r²SCAN+rVV10 gives a polar Pca2_1 Hf0.5Zr0.5O2(001) slab between the (110) faces of two tungsten electrodes shorted together (8 cation planes thick, ordered alloy, bcc W strained to fit the film, abrupt single-domain model, polarization counted from cubic fluorite, with Zr in place of all the outermost cations at its top interface, polarized toward the top interface, at the interface that the polarization points away from) (remark: not checked against measurements) an areal density of contacts from the film's O to the electrode's W of 18.9 per nm², a shortest length of contacts from the film's O to the electrode's W of 2.06 Å, a mean length of contacts from the film's O to the electrode's W of 2.18 Å, an areal density of contacts from the film's Zr to the electrode's W of 13.9 per nm², a shortest length of contacts from the film's Zr to the electrode's W of 2.95 Å and a mean length of contacts from the film's Zr to the electrode's W of 3.42 Å.